{"formula": "PbTi4(PO4)6", "sg": "R-3", "case": "gap: HSE06", "xc": "the Bethe-Salpeter equation (on r2SCAN's bands, from HSE06's gap)", "photon energy of the first bright exciton (counted from HSE06's gap) [eV]": 3.30}
{"formula": "SrV2O6", "sg": "Pnma", "case": "gap: HSE06", "xc": "the Bethe-Salpeter equation (on r2SCAN's bands, from HSE06's gap)", "photon energy of the first bright exciton (counted from HSE06's gap) [eV]": 3.36}
{"formula": "Bi₂SrO₆", "sg": "P-31m", "case": "gap: HSE06", "xc": "the Bethe-Salpeter equation (on r2SCAN's bands, from HSE06's gap)", "photon energy of the first bright exciton (counted from HSE06's gap) [eV]": 2.46}
{"formula": "paraelectric Al₂BaO₄", "case": "gap: HSE06", "xc": "the Bethe-Salpeter equation (on r2SCAN's bands, from HSE06's gap)", "photon energy of the first bright exciton (counted from HSE06's gap) [eV]": 5.67}
{"formula": "SbBr₃", "sg": "Pnma", "case": "gap: HSE06", "xc": "the Bethe-Salpeter equation (on r2SCAN's bands, from HSE06's gap)", "photon energy of the first bright exciton (counted from HSE06's gap) [eV]": 3.20}
{"formula": "Mg2TiO4", "sg": "P4322", "case": "gap: HSE06", "xc": "the Bethe-Salpeter equation (on r2SCAN's bands, from HSE06's gap)", "photon energy of the first bright exciton (counted from HSE06's gap) [eV]": 3.79}
{"formula": "natisite-type TiNa₂GeO₅", "case": "gap: HSE06", "xc": "the Bethe-Salpeter equation (on r2SCAN's bands, from HSE06's gap)", "photon energy of the first bright exciton (counted from HSE06's gap) [eV]": 4.23}
{"formula": "orthorhombic ScLaO₃", "sg": "Pnma", "case": "gap: HSE06", "xc": "the Bethe-Salpeter equation (on r2SCAN's bands, from HSE06's gap)", "photon energy of the first bright exciton (counted from HSE06's gap) [eV]": 5.34}
{"formula": "Cs₂Te₂", "sg": "Pbam", "case": "gap: HSE06", "xc": "the Bethe-Salpeter equation (on r2SCAN's bands, from HSE06's gap)", "photon energy of the first bright exciton (counted from HSE06's gap) [eV]": 1.91}
{"formula": "SbB₃O₆", "sg": "C2", "case": "gap: HSE06", "xc": "the Bethe-Salpeter equation (on r2SCAN's bands, from HSE06's gap)", "photon energy of the first bright exciton (counted from HSE06's gap) [eV]": 4.81}
{"formula": "Nb₂Ti₂La₂Ba₃O₁₅", "sg": "P-3m1", "case": "gap: HSE06", "xc": "the Bethe-Salpeter equation (on r2SCAN's bands, from HSE06's gap)", "photon energy of the first bright exciton (counted from HSE06's gap) [eV]": 3.43}
{"formula": "MgK₂S₂", "sg": "Ibam", "case": "gap: HSE06", "xc": "the Bethe-Salpeter equation (on r2SCAN's bands, from HSE06's gap)", "photon energy of the first bright exciton (counted from HSE06's gap) [eV]": 3.74}
{"formula": "wolframite InTaO4", "sg": "P2/c", "case": "gap: HSE06", "xc": "the Bethe-Salpeter equation (on r2SCAN's bands, from HSE06's gap)", "photon energy of the first bright exciton (counted from HSE06's gap) [eV]": 4.87}
{"formula": "Pb₆GeO₈", "sg": "P6₃mc", "case": "gap: HSE06", "xc": "the Bethe-Salpeter equation (on r2SCAN's bands, from HSE06's gap)", "photon energy of the first bright exciton (counted from HSE06's gap) [eV]": 3.08}
{"formula": "Na3ScBr6", "sg": "P-31c", "case": "gap: HSE06", "xc": "the Bethe-Salpeter equation (on r2SCAN's bands, from HSE06's gap)", "photon energy of the first bright exciton (counted from HSE06's gap) [eV]": 3.31}